Computed values

Formula	Symmetry	System	Theory	Remark	(2+/0) defect level above the top of the valence band [eV]
β-Ga2O3	C2/m	Ge on Ga's site next to Ge on Ga's site	DFT (r2SCAN)	at or just beyond a band edge in HSE06	3.32